Calculated properties

We ran r2SCAN on r2SCAN+rVV10 geometries on a surface Hf atom (bonded to 5 O, and to N of the adsorbate; 0.8 Å below the adsorbate-free surface's top heavy atom) beside intact adsorbed HNMe2 on HfO2(001) (monoclinic, clean surface) (coverage 0.95 per nm²) (remark: the surface is metastable, as it has a lower form) and found that its atoms-in-molecules (AIM) charge on Hf in the ground state is 2.59 e and its Bader charge on core-ionised Hf, counting the hole's positive charge is 2.70 e.